We ran DFT-PBE on Ti4FeCo3 (Im-3m) and found that its density of states N(E) averaged over approximately EF ± 0.4 eV is 0.835 states/eV per atom, its near-EF spin polarization is 31.80 % and its largest single-site spin moment (m_max) is 0.834 μ_B.

When a 2D slab of CdI2-type vanadium ditelluride (2 layers) is calculated with r2SCAN+rVV10, the density of states N(E) averaged over approximately EF ± 0.2 eV is 0.565 states/eV per atom, the near-EF spin polarization is 70.28 % and the largest single-site spin moment (m_max) is 1.531 μ_B.

We ran PET-MAD-S 1.6 (machine-learned potential) on the Se_{S}⁰ defect in Hf2SSe2Te (P3m1, No. 156) (24-atom cell, from the pure elements) (remark: doubtful: it includes the strain energy of another functional's geometry) and found that its formation energy is 0.34 eV.

When a 2D slab of BiSb3Se4Te2 is calculated with DFT-PBE, the a-axis length is 4.167 Å, the unit-cell parameter b is 7.249 Å, the ⟨dNN⟩ is 2.848 Å, the geometric thickness (center to center of the outermost atoms) is 7.252 Å and the mean Se–neighbor distance (3 nearest neighbors) is 2.846 Å.

When a neutral Te vacancy in BeTeO4 (I-4) (30-atom cell) is calculated with DFT-r2SCAN (remark: doubtful: the result may have an error that comes from the set-up or the analysis), the avg. 1NN radial relaxation around the defect (+ outward, − inward) is -0.424 Å.

We ran PBEsol+D3(BJ) on the Te_{i}⁰ defect in NaAgTe (P4/nmm, No. 129) (24-atom cell, from the pure elements) (remark: doubtful: it includes the strain energy of another functional's geometry) and found that its formation energy is 0.77 eV.

We ran DFT-PBE on the Vac_{Si}⁰ defect (site 2 of 4) in GeSi2N4 (Pm, No. 6) (28-atom cell) (remark: doubtful) and found that its largest single-site spin moment (m_max) is 0.678 μ_B.

We ran DFT-PBE on Si6Ge5Sn (P3m1) and found that its a-axis length is 4.020 Å and its cell length c is 19.72 Å.

We ran DFT-PBEsol on the In_{Ge} defect in MgGePb2N4 (I-4, No. 82) (1 in 4) and found that its density of states N(E) averaged over approximately EF ± 0.4 eV is 0.234 states/eV per atom.

We ran DFT (LDA) on the (100) surface plane of RuCuAl4 (I422, No. 97) (11.9 Å film) and found that its density of states N(E) averaged over approximately EF ± 0.2 eV is 0.469 states/eV per atom.

We ran DFT-PBEsol on HfSn5C6 (P31m, No. 157) (remark: doubtful: the cell and its end members may not have kept one structure) and found that its mixing energy relative to SnC and HfC in the P63mc structure is 102.0 meV/atom.

We ran r2SCAN+D3(BJ) on Ga8TeSSe6 (Cm, No. 8) and found that its ρ_calc is 4.979 g/cm³, its ⟨dNN⟩ is 2.439 Å, its a-axis length is 32.83 Å, its unit-cell parameter b is 3.777 Å, its cell length c is 6.527 Å and its β angle of the conventional unit cell is 100.9 °.